Computed values

Task: estimate the rMS-RPBEl result for cubic InMgSrBa (F4̄3m, No. 216).
Answer: average DOS within approximately ±0.4 eV of the Fermi level 0.783 states/eV per atom

Q: What does hybrid DFT (HSE06) give for neutral interstitial hydrogen in tetragonal RhRuLaAs₂ (I4̄m2, No. 119) (cell size N_atoms = 25)?
A: The average DOS within approximately ±0.4 eV of the Fermi level is 0.353 states/eV per atom.

Q: What does HSE06+D3(BJ) give for a neutral Pt vacancy in PtSTe (C2/m) (36-atom cell)?
A: The average DOS within approximately ±0.4 eV of the Fermi level is 0.147 states/eV per atom.

Q: What does DFT (PBEsol) give for gallium replacing silicon (3-fold site) in monoclinic NiRhScSi₃ (C2/m, No. 12) (substituted fraction x = 1/24)?
A: The average DOS within approximately ±0.4 eV of the Fermi level is 0.380 states/eV per atom.

Task: estimate the r2SCAN+SOC result for silicon replacing aluminum in monoclinic AlHf₄Ge₇ (C2, No. 5) (substituted fraction x = 1/4).
Answer: average DOS within approximately ±0.4 eV of the Fermi level 0.202 states/eV per atom

Task: estimate the BEEF-vdW result for a neutral niobium vacancy (8-fold site) in tetragonal RhWNb₆ (I4/mmm, No. 139) (cell size N_atoms = 32).
Answer: average DOS within approximately ±0.4 eV of the Fermi level 0.931 states/eV per atom

Q: What does DFT-LDA give for gallium replacing copper in orthorhombic Cu₂CaO₃ (Pmmn, No. 59) (substituted fraction x = 1/16)?
A: The average DOS within approximately ±0.4 eV of the Fermi level is 0.299 states/eV per atom.

Q: What does DFT (PBEsol) give for neutral titanium on the niobium site (next to 8 Nb) in cubic Nb₃Ti (Fm3̄m, No. 225) (cell size N_atoms = 32)?
A: The average DOS within approximately ±0.4 eV of the Fermi level is 1.621 states/eV per atom.

Task: estimate the optB88-vdW result for triclinic Ga₃NiFe₈ (P1, No. 1) (dopants on nearby sites).
Answer: average DOS within approximately ±0.4 eV of the Fermi level 0.786 states/eV per atom, spin polarisation of the electronic states near the Fermi level -36.70 %, total spin moment per cell 36.73 Bohr magnetons and maximum local spin moment 2.479 Bohr magnetons

Q: What does r2SCAN+rVV10 give for orthorhombic IrMgO₄ (Pnc2, No. 30)?
A: The average DOS within approximately ±0.4 eV of the Fermi level is 0.657 states/eV per atom.

Task: estimate the GFN1-xTB (tight binding) result for Cu substituting for Nb in 2H-NbSe2 (P63/mmc) (1 in 8) (remark: doubtful: it relaxed to a cell whose proportions differ from the given one's by over 8%).
Answer: average DOS within approximately ±0.4 eV of the Fermi level 0.908 states/eV per atom

Q: What does DFT (r2SCAN) give for trigonal Cu₂RhSc₃ (P3̄m1, No. 164)?
A: The average DOS within approximately ±0.4 eV of the Fermi level is 0.637 states/eV per atom.

Task: estimate the mBEEF result for a neutral Zn vacancy in ScZn2 (P6/mmm) (36-atom cell).
Answer: average DOS within approximately ±0.4 eV of the Fermi level 0.669 states/eV per atom

Task: estimate the DFT (PBEsol) result for In substituting for Ga in Mn2Ir2Co2GaSi (P-4m2) (1 in 4).
Answer: average DOS within approximately ±0.4 eV of the Fermi level 0.427 states/eV per atom, spin polarisation of the electronic states near the Fermi level 71.33 %, total spin moment per cell 36.04 Bohr magnetons and maximum local spin moment 3.320 Bohr magnetons

Task: estimate the mBEEF result for zirconium replacing calcium in hexagonal YCaS₂ (P6₃/mmc, No. 194) (substituted fraction x = 1/8) (remark: doubtful: the average over energy may be far from the value at the Fermi level itself, and can even change the other way).
Answer: average DOS within approximately ±0.4 eV of the Fermi level 0.351 states/eV per atom

Task: estimate the DFT (PBEsol) result for orthorhombic TlV₃Nb₂ (Amm2, No. 38).
Answer: average DOS within approximately ±0.4 eV of the Fermi level 0.945 states/eV per atom, ω_max(Γ) of the simulation cell 301.2 cm^-1 and V₅Tl–Nb₅Tl mixing energy (Cmmm endmembers as reference) 71.45 meV per atom

Task: estimate the DFT (PBEsol) result for tetragonal ZnCu₃ (I4/mmm, No. 139).
Answer: average DOS within approximately ±0.4 eV of the Fermi level 0.286 states/eV per atom

Q: What does HISS give for WPt6Ni (P4/mmm)?
A: The average DOS within approximately ±0.4 eV of the Fermi level is 0.386 states/eV per atom, the spin polarisation of the electronic states near the Fermi level is -22.47 % and the maximum local spin moment is 0.989 Bohr magnetons.

Q: What does hybrid DFT (HSE06) give for a neutral Ni-on-Ru antisite (next to 1 Ni, 5 Ru and 7 Ta) in Ta5Ru6Ni (Immm) (24-atom cell)?
A: The average DOS within approximately ±0.4 eV of the Fermi level is 0.319 states/eV per atom.

Task: estimate the DFT (r2SCAN) result for a neutral strontium vacancy in rhombohedral Au₄ScMg₂Sr (R3̄m, No. 166) (cell size N_atoms = 32).
Answer: average DOS within approximately ±0.4 eV of the Fermi level 0.534 states/eV per atom

Task: estimate the hybrid DFT (HSE06) result for a neutral germanium vacancy (site 1 of 5) in triclinic ordered Ge₂.₅Si₂.₅C (P1, No. 1) (cell size N_atoms = 48).
Answer: average DOS within approximately ±0.4 eV of the Fermi level 0.099 states/eV per atom

Task: estimate the SOGGA result for triclinic In₄N₂PSb (P1, No. 1).
Answer: average DOS within approximately ±0.4 eV of the Fermi level 0.214 states/eV per atom

Q: What does AM05 give for Al substituting for Ga (site 2 of 5) in Ba2CuGa7 (Cmm2) (1 in 21) (remark: doubtful)?
A: The average DOS within approximately ±0.4 eV of the Fermi level is 0.348 states/eV per atom.

Task: estimate the BEEF-vdW result for zirconium replacing tantalum in trigonal TiSi₃TaC₅ (P3m1, No. 156) (substituted fraction x = 1/4).
Answer: average DOS within approximately ±0.4 eV of the Fermi level 0.204 states/eV per atom